Computed values

Compound	Case	Theory	Remark	Result
surface reaction CO$_{2}$(a) → CO(a) + O(a) on Rh(211) at a pre-existing CO coverage of 9.4 nm⁻²	1.07 nm² cell	harmonic transition-state theory on RPBE//rev-vdW-DF2	the reactant is unbound in this method, so this means little	log10 of the rate constant of the forward reaction in s⁻¹ at 200 °C -13.1; log10 of the rate constant of the forward reaction in s⁻¹ at 300 °C -8.9; log10 of the rate constant of the forward reaction in s⁻¹ at 400 °C -5.9
dissociation of adsorbed N$_{2}$O into NO* and N* on Ir(111) bearing 1.9 hexafluoroacetylacetonate per nm²	1.61 nm² cell, hfac: hexafluoroacetylacetonate	harmonic transition-state theory on rev-vdW-DF2	this method missed its lab check on clean surfaces' barriers; the barrier may be far too high, as the top wasn't joined to the reactant; no saddle, as the path falls straight to the products	log10 of the rate constant of the forward reaction in s⁻¹ at 200 °C 10.3; log10 of the rate constant of the forward reaction in s⁻¹ at 300 °C 10.9; log10 of the rate constant of the forward reaction in s⁻¹ at 400 °C 11.3; log10 of the reverse rate coefficient in s⁻¹ per surface site at 300 °C, for unit coverages of the reacting species -0.1; log10 of the unblocked reaction probability per gas-surface encounter at 300 °C (no blocking by the layer) -2.0
MoOCl$_{4}$* → MoOCl$_{3}$* + Cl* over Si-terminated tetragonal MoSi$_{2}$(112) in the presence of 3.2 N(CH$_{3}$)$_{2}$ per nm²	1.24 nm² cell	harmonic transition-state theory on rev-vdW-DF2	this method missed its lab check on clean surfaces' barriers; the barrier may be too high, as the path starts above the reactants' lowest state; the surface itself rearranges; may be too fast, as any rise to the separated fragments isn't counted	log10 of the rate constant of the forward reaction in s⁻¹ at 200 °C 8.7; log10 of the rate constant of the forward reaction in s⁻¹ at 300 °C 9.2; log10 of the rate constant of the forward reaction in s⁻¹ at 400 °C 9.5; log10 of the unblocked reaction probability per gas-surface encounter at 300 °C (no blocking by the layer) 0.0
reaction RuO(dmpd)* → RuO* + dmpd* on Ru(0001)	dmpd: 2,4-dimethylpentadienyl	harmonic transition-state theory on r2SCAN+rVV10//rev-vdW-DF2	the same calculation in rev-vdW-DF2 missed its lab check on barriers; close to its periodic image, so may depend on the cell's size; the barrier may be far too high, as the path may not begin at the reactant's lowest pose; the saddle is mainly another motion than the bond's breaking	log10 of the rate constant of the forward reaction in s⁻¹ at 200 °C 3.4; log10 of the rate constant of the forward reaction in s⁻¹ at 300 °C 5.0; log10 of the rate constant of the forward reaction in s⁻¹ at 400 °C 6.2; log10 of the reverse rate coefficient in s⁻¹ per surface site at 300 °C, for unit coverages of the reacting species 4.3
N$_{2}$H$_{4}$* → 2 NH$_{2}$* at an Mo(110) surface covered beforehand by 2.3 (EtCp) per square nanometre	1.75 nm² cell	harmonic transition-state theory on rev-vdW-DF2	this method missed its lab check on clean surfaces' barriers	log10 of the rate constant of the forward reaction in s⁻¹ at 200 °C 10.7; log10 of the rate constant of the forward reaction in s⁻¹ at 300 °C 11.2; log10 of the rate constant of the forward reaction in s⁻¹ at 400 °C 11.5; log10 of the reverse rate coefficient in s⁻¹ per surface site at 300 °C, for unit coverages of the reacting species -14.0
the reaction AlF* + H* → Al* + HF* on Al/Ru-terminated RuAl(110)	-	harmonic transition-state theory on r2SCAN+rVV10//rev-vdW-DF2	the same calculation in rev-vdW-DF2 missed its lab check on barriers; the slab's lower magnetic state isn't used	log10 of the forward rate constant in s⁻¹ at 200 °C, per site at unit coverages -14.5; log10 of the forward rate constant in s⁻¹ at 300 °C, per site at unit coverages -9.6; log10 of the forward rate constant in s⁻¹ at 400 °C, per site at unit coverages -6.2; log10 of the reverse rate coefficient in s⁻¹ per surface site at 300 °C, for unit coverages of the reacting species 12.0
surface step H$_{2}$O* + I* → HI* + OH* on the Co/Si-terminated (110) face of CoSi$_{2}$	-	harmonic transition-state theory on RPBE//rev-vdW-DF2	-	log10 of the forward rate constant in s⁻¹ at 200 °C, per site at unit coverages 5.8; log10 of the forward rate constant in s⁻¹ at 300 °C, per site at unit coverages 6.8; log10 of the forward rate constant in s⁻¹ at 400 °C, per site at unit coverages 7.5; log10 of the reverse rate coefficient in s⁻¹ per surface site at 300 °C, for unit coverages of the reacting species 10.7
reaction Ti(CH3)2Cp2* → Ti(CH3)Cp2* + CH3* on Si/Ti-terminated C54-TiSi2(131) (axes a < b < c)	-	harmonic transition-state theory on optB88-vdW//rev-vdW-DF2	the same calculation in rev-vdW-DF2 missed its lab check on barriers; the barrier may be too low, as DFT didn't follow the whole path	log10 of the rate constant of the forward reaction in s⁻¹ at 200 °C 10.0; log10 of the rate constant of the forward reaction in s⁻¹ at 300 °C 10.7; log10 of the rate constant of the forward reaction in s⁻¹ at 400 °C 11.1; common logarithm of the reaction probability per molecule striking the surface from the gas at 300 °C 0.0
reaction Ni(Cp)* → Ni* + (Cp)* on Ni/Si-terminated NiSi(010) (axes b < a < c)	-	harmonic transition-state theory on rev-vdW-DF2	this method missed its lab check on barriers	log10 of the rate constant of the forward reaction in s⁻¹ at 200 °C 5.4; log10 of the rate constant of the forward reaction in s⁻¹ at 300 °C 6.7; log10 of the rate constant of the forward reaction in s⁻¹ at 400 °C 7.6; log10 of the reverse rate coefficient in s⁻¹ per surface site at 300 °C, for unit coverages of the reacting species 5.3
Co(CH$_{2}$CHCH$_{2}$)(CO)$_{3}$* → Co(CH$_{2}$CHCH)(CO)$_{3}$* + H* on I-precovered Co/Si-terminated CoSi(100) (5.1 I/nm²)	1.56 nm² cell	harmonic transition-state theory on rev-vdW-DF2	this method missed its lab check on clean surfaces' barriers; may be too fast, as any rise to the separated fragments isn't counted	log10 of the rate constant of the forward reaction in s⁻¹ at 200 °C -6.7; log10 of the rate constant of the forward reaction in s⁻¹ at 300 °C -3.7; log10 of the rate constant of the forward reaction in s⁻¹ at 400 °C -1.6; log10 of the unblocked reaction probability per gas-surface encounter at 300 °C (no blocking by the layer) -18.0
AlI$_{3}$* + CuI* → AlI$_{4}$* + Cu* step on the (101) facet of θ-phase CuAl$_{2}$ with Al/Cu termination	-	harmonic transition-state theory on r2SCAN+rVV10//rev-vdW-DF2	the same calculation in rev-vdW-DF2 missed its lab check on barriers; further bonds break past the saddle	log10 of the forward rate constant in s⁻¹ at 200 °C, per site at unit coverages 0.7; log10 of the forward rate constant in s⁻¹ at 300 °C, per site at unit coverages 2.9; log10 of the forward rate constant in s⁻¹ at 400 °C, per site at unit coverages 4.4; log10 of the reverse rate coefficient in s⁻¹ per surface site at 300 °C, for unit coverages of the reacting species 13.1
*HfHCl$_{2}$ → *HfHCl + *Cl on the Hf/N-terminated HfN(100) facet	-	harmonic transition-state theory on RPBE//rev-vdW-DF2	-	log10 of the rate constant of the forward reaction in s⁻¹ at 200 °C 5.4; log10 of the rate constant of the forward reaction in s⁻¹ at 300 °C 6.7; log10 of the rate constant of the forward reaction in s⁻¹ at 400 °C 7.5; log10 of the reverse rate coefficient in s⁻¹ per surface site at 300 °C, for unit coverages of the reacting species 7.2
decomposition of surface-bound Ti(CH$_{2}$) to Ti* and CH$_{2}$* on Si/Ti-terminated Ti$_{5}$Si$_{3}$ (0001)	-	harmonic transition-state theory on rev-vdW-DF2	this method missed its lab check on barriers; the program warned about an electronic state; the saddle has no imaginary mode on a rigid slab	log10 of the rate constant of the forward reaction in s⁻¹ at 200 °C 12.2; log10 of the rate constant of the forward reaction in s⁻¹ at 300 °C 12.3; log10 of the rate constant of the forward reaction in s⁻¹ at 400 °C 12.4; log10 of the reverse rate coefficient in s⁻¹ per surface site at 300 °C, for unit coverages of the reacting species 9.6
surface reaction H$_{2}$O* + I* ⟶ HI* + OH* on the Pt(111) slab	-	harmonic transition-state theory on r2SCAN+rVV10//rev-vdW-DF2	the same calculation in rev-vdW-DF2 missed its lab check on barriers; probably too high; no saddle, and the path may rise further	log10 of the forward rate constant in s⁻¹ at 200 °C, per site at unit coverages -11.0; log10 of the forward rate constant in s⁻¹ at 300 °C, per site at unit coverages -6.8; log10 of the forward rate constant in s⁻¹ at 400 °C, per site at unit coverages -3.9
the reaction HCHO* → CH2* + O* on Al-terminated NiAl(100)	-	harmonic transition-state theory on optB88-vdW//rev-vdW-DF2	the same calculation in rev-vdW-DF2 missed its lab check on barriers	log10 of the rate constant of the forward reaction in s⁻¹ at 200 °C 7.3; log10 of the rate constant of the forward reaction in s⁻¹ at 300 °C 8.4; log10 of the rate constant of the forward reaction in s⁻¹ at 400 °C 9.2; log10 of the reverse rate coefficient in s⁻¹ per surface site at 300 °C, for unit coverages of the reacting species -5.2; common logarithm of the reaction probability per molecule striking the surface from the gas at 300 °C 0.0